DFT results

[DFT-PBEsol] GeSiO4 (P63), P3 order with 100% unlike pairs (remark: doubtful: it includes the strain energy of another functional's geometry): configurational energy (P321 ordering taken as zero) = 8.156 meV atom⁻¹